DFT results

Q: What does ωB97M-V/SMD//B3LYP-D4 give for Si–N bond cleavage in Si(NH₂)₃-N(CH₃)₂ (a cluster model of SiCN) by F⁻ in aqueous solution (3 added explicit waters, c(etchant) = 1 mol/L, along the associative path) (remark: this method missed its lab check; ωB97M-V's Si-N barriers are far below those from measured etch rates)?
A: The overall free-energy barrier ΔG‡ (25 °C, largest climb from the reactants or any earlier minimum) is 70.9 kJ mol⁻¹, the log10 of the reaction rate per bond in 1/s from the Eyring equation at 25 °C with 1 M etchant is 0.4 and the log_10 of the per-bond second-order Eyring rate constant (M⁻¹ s⁻¹) at 25 °C in the dilute limit is 0.4.

Task: estimate the r2SCAN+rVV10 result for single Ni atom on freestanding 1H-WSe₂ monolayer with two adjacent Se vacancies in the top Se layer (remark: not checked against measurements).
Answer: E_b(top→bottom) through the sheet, referenced to the landing site 3.00 eV and through-sheet diffusion barrier from below, starting at the landing site 1.30 eV

Task: estimate the LAK on r2SCAN geometries result for tantalum-doped SnO₂ (space group P42/mnm) with 6.25% of the tin substituted (1.7×10²¹ dopant atoms/cm³) (neutral dopants arranged periodically, fixed undoped r2SCAN cell, without spin-orbit interaction) (remark: not checked against measurements; the band is ill-defined, so it's taken as rigid; the Fermi level is uncertain; dopant states pin the Fermi level, so the carrier count is an estimate).
Answer: Fermi level position above the CBM 1.346 eV

Task: estimate the HSE06 on r2SCAN+rVV10 geometries result for Sn-doped monoclinic Hf₀.₅Zr₀.₅O₂ (P21/c) with 12.5% of cation sites substituted (cell and ions relaxed to zero stress, single Hf₁₄Zr₁₄Sn₄O₆₄ SQS cell) (remark: not checked against measurements).
Answer: highest occupied level relative to that of the polar Pca2_1 phase, aligned at the anions 0.05 eV and CBO with respect to the polar Pca21 phase, aligned at the anions -0.21 eV